Computed values

O vacancy with added H and F near the interface of orthorhombic Hf0.5Zr0.5O2(100) on amorphous SiO2, 0.3 Å deep in the o-phase Hf0.5Zr0.5O2, relative to interface 1 by HISS (remark: one site in one model; a metastable level in HSE06; the same calculation in HSE06 missed its lab check) → ε(+2/+1) − E_VBM (orthorhombic Hf0.5Zr0.5O2) 5.46 eV, ε(+1/0) − E_VBM (orthorhombic Hf0.5Zr0.5O2) 2.97 eV, ε(0/-1) − E_VBM (orthorhombic Hf0.5Zr0.5O2) 5.86 eV, ε(-1/-2) − E_VBM (orthorhombic Hf0.5Zr0.5O2) 5.85 eV
O vacancy in the interfacial region of orthorhombic Hf0.5Zr0.5O2(100) on amorphous Al2O3, 0.0 angstroms inside the Al2O3 (amorphous) from interface 1 by TASK (remark: one site in one model; the same calculation in HSE06 missed its lab check) → ε(+1/0) − E_VBM (orthorhombic Hf0.5Zr0.5O2) 4.13 eV, ε(0/-1) − E_VBM (orthorhombic Hf0.5Zr0.5O2) 4.94 eV